Computed values

According to PBEsol on HSE06 geometries, a sodium–gold defect pair (Na_i–Au_Si) in diamond cubic silicon (charge -1, spin 1/2, about C1 symmetry, nucleus: Au with 4 Si at 2.33 to 2.50 Å and 1 Na at 2.57 Å, part of the defect, 2.5 Å from the atom with the most spin) (remark: transition-metal guests' couplings missed their lab check; the orbital term is left out, and may be large) has a ¹⁹⁷Au isotropic hyperfine coupling constant of -1.92 MHz and a ¹⁹⁷Au hyperfine anisotropy parameter (A∥ − a_iso)/2 of 13.5 MHz.